Computed values

Niobium substituting for zirconium in monoclinic zirconia (with 12.5% niobium) was studied in GGA-PBE, where its net spin moment of the cell equals 1 μB.
Within DFT-LDA, a neutral Si vacancy (site 2 of 2) in α-Si3N4 (space group P31c) (28-atom cell) is found to have a net spin moment of the cell of 4 μB and a largest spin moment on one atom of 0.906 μB.
Within MS2, a neutral magnesium-site vacancy in gamma-magnesium orthogermanate (supercell size: 28 atoms) is found to have a net spin moment of the cell of 2 μB and a largest spin moment on one atom of 0.346 μB.
Within GGA-PBEsol, In substituting for Zn in Mg3Zn2O5 (space group I4/mmm) (25% In) (remark: doubtful) is found to have a net spin moment of the cell of 0.119 μB and a largest spin moment on one atom of 0.017 μB.
A neutral scandium-site vacancy (site 3 of 3) in ordered Sc0.6Al0.2In0.2N (space group Cm) (supercell size: 30 atoms) was studied in GGA-PBE (remark: doubtful: the moment doesn't fit the electron count, so bands are partly filled on this k-mesh), where its net spin moment of the cell equals 1.122 μB and its largest spin moment on one atom equals 0.118 μB.
A neutral Pb vacancy in Li2PbGeS4 (space group I-42m) (32-atom cell) was studied in r2SCAN meta-GGA (remark: doubtful: the moment doesn't fit the electron count, so bands are partly filled on this k-mesh), where its net spin moment of the cell equals 0.740 μB and its largest spin moment on one atom equals 0.042 μB.
Vanadium substituting for molybdenum in rubidium molybdate (Rb2MoO4) (space group P-1) (on 1 of 4 sublattice sites) was studied in optB88-vdW, where its net spin moment of the cell equals 1 μB and its largest spin moment on one atom equals 0.344 μB.
A neutral O vacancy in Ba2ZrTiO6 (space group Fm-3m) (30-atom cell) was studied in GGA-PBE (remark: doubtful: the cell isn't fully relaxed), where its net spin moment of the cell equals 1.264 μB and its largest spin moment on one atom equals 0.253 μB.
A neutral bismuth-on-tellurium antisite defect (site 2 of 3) in a sheet of BiS3Sb3Te3 (supercell size: 20 atoms) was studied in GGA-PBE (remark: doubtful), where its net spin moment of the cell equals 0.225 μB and its largest spin moment on one atom equals 0.018 μB.
Within GGA-PBEsol, a substitutional bismuth impurity in silicon-I (on 1 of 32 sublattice sites) (remark: doubtful) is found to have a net spin moment of the cell of 0.100 μB and a largest spin moment on one atom of 0.002 μB.
A neutral zinc-site vacancy in IGZO (InGaZnO4) (space group R3m) (supercell size: 28 atoms) was studied in PBE+D3, where its net spin moment of the cell equals 2 μB and its largest spin moment on one atom equals 0.480 μB.
Chlorine substituting for oxygen (4-fold site) in O6PbSrTi2 (space group P4mm) (with 16.7% chlorine) was studied in GGA-PBEsol, where its net spin moment of the cell equals 0.912 μB and its largest spin moment on one atom equals 0.609 μB.
Within GGA-PBEsol, Pb substituting for Al in AlN (space group R3m) (under +2.25% of biaxial strain in the (111) plane, 1 in 16) is found to have a net spin moment of the cell of 0.967 μB and a largest spin moment on one atom of 0.141 μB.
Within DFT-LDA, zinc substituting for aluminum (site 3 of 3) in ordered In0.5Al0.5Se (space group Cm) (with 16.7% zinc) (remark: doubtful) is found to have a net spin moment of the cell of 0.232 μB and a largest spin moment on one atom of 0.057 μB.
Within GGA-PBEsol, titanium substituting for niobium in ordered LiTa0.5Nb0.5O3 (space group R-3) (on 1 of 4 sublattice sites) (remark: doubtful: the moment doesn't fit the electron count, so bands are partly filled on this k-mesh) is found to have a net spin moment of the cell of 0.530 μB and a largest spin moment on one atom of 0.033 μB.
Nitrogen substituting for oxygen (site 1 of 3) in ordered Ge0.25Si0.75O2 (space group Cmmm) (on 1 of 16 sublattice sites) was studied in GGA-PBEsol, where its net spin moment of the cell equals 1 μB and its largest spin moment on one atom equals 0.544 μB.
Within GGA-PBE, Sb substituting for Si (site 3 of 3) in Ge3Si3N8 (space group Pm) (1 in 6) (remark: doubtful) is found to have a net spin moment of the cell of 0.499 μB and a largest spin moment on one atom of 0.110 μB.
Within PBE0, a neutral N vacancy (site 5 of 8) in GeSi2N4 (space group Pm) (28-atom cell) (remark: doubtful) is found to have a net spin moment of the cell of 0.250 μB and a largest spin moment on one atom of 0.048 μB.
Within r2SCAN meta-GGA, a neutral native indium interstitial in InO7ScSi2 (space group C2) (supercell size: 33 atoms) is found to have a net spin moment of the cell of 1 μB and a largest spin moment on one atom of 0.075 μB.
Within PBE+U, germanium substituting for scandium in Al3O6Sc (space group R3) (on 1 of 4 sublattice sites) is found to have a net spin moment of the cell of 1 μB and a largest spin moment on one atom of 0.258 μB.
Within GGA-PBE, a neutral zirconium-site vacancy in ordered Hf0.5Zr0.5O2 (space group P-4m2) (biaxial ε_∥ = +2.4% on (001), 24 atoms/cell) is found to have a net spin moment of the cell of 4 μB.
Within DFT-LDA, a neutral germanium-site vacancy in argutite (germanium dioxide) (supercell size: 24 atoms) (remark: doubtful: the moment doesn't fit the electron count, so bands are partly filled on this k-mesh) is found to have a net spin moment of the cell of 3.656 μB and a largest spin moment on one atom of 0.359 μB.
Within r2SCAN+rVV10, a neutral Bi vacancy (site 1 of 2) in Bi2Sb2SeTe5 (space group Cm) (30-atom cell) (remark: doubtful: the moment doesn't fit the electron count, so bands are partly filled on this k-mesh) is found to have a net spin moment of the cell of 0.656 μB and a largest spin moment on one atom of 0.087 μB.
Within GGA-PBE, silicon substituting for phosphorus in BrHgPSr (space group Pmm2) (on 1 of 8 sublattice sites) (remark: doubtful: the moment doesn't fit the electron count, so bands are partly filled on this k-mesh) is found to have a net spin moment of the cell of 0.705 μB and a largest spin moment on one atom of 0.081 μB.
A neutral silicon-site vacancy (site 2 of 2) in HfO8Si2Sn (space group I-4m2) (supercell size: 36 atoms) was studied in GGA-PBE, where its net spin moment of the cell equals 4 μB and its largest spin moment on one atom equals 0.661 μB.
Within PBEsol+D3, P substituting for Se (site 1 of 4) in In3GaSe4 (space group P3m1) (1 in 16) (remark: doubtful) is found to have a net spin moment of the cell of 0.454 μB and a largest spin moment on one atom of 0.078 μB.
Within GGA-PBE, Cu substituting for Zn in Mg2CdZnO4 (space group Pm) (1 in 4) is found to have a net spin moment of the cell of 0.999 μB and a largest spin moment on one atom of 0.583 μB.
Indium substituting for germanium in GeSi11 (space group P3m1) (on 1 of 4 sublattice sites) was studied in GGA-PBE (remark: doubtful: the moment doesn't fit the electron count, so bands are partly filled on this k-mesh), where its net spin moment of the cell equals 0.555 μB and its largest spin moment on one atom equals 0.103 μB.
Within GGA-PBE, a neutral arsenic-site vacancy in ordered CuCoAs0.5Sb0.5 (space group P4mm) (supercell size: 24 atoms) (remark: doubtful) is found to have a net spin moment of the cell of 0.001 μB.
Within GGA-PBEsol, a neutral magnesium-on-lithium antisite defect in H3LiMg (space group R3c) (supercell size: 70 atoms) (remark: doubtful: the moment doesn't fit the electron count, so bands are partly filled on this k-mesh) is found to have a net spin moment of the cell of 0.748 μB and a largest spin moment on one atom of 0.024 μB.
Within DFT-LDA, a neutral cadmium-site vacancy (site 2 of 2) in Cd2MgO6Zn3 (space group P3m1) (supercell size: 36 atoms) (remark: doubtful: the moment doesn't fit the electron count, so bands are partly filled on this k-mesh) is found to have a net spin moment of the cell of 0.814 μB and a largest spin moment on one atom of 0.112 μB.
Within GGA-PBEsol, bismuth substituting for tin in Ba2O6SnTi (space group Fm-3m) (on 1 of 4 sublattice sites) (remark: doubtful) is found to have a net spin moment of the cell of 0.406 μB and a largest spin moment on one atom of 0.089 μB.